Simulation summary

We ran r2SCAN on hexagonal scandium rhodium germanide ScRh6Ge4 (21-31) (space group #187) and found that its surface energy is 1.8 J/m2.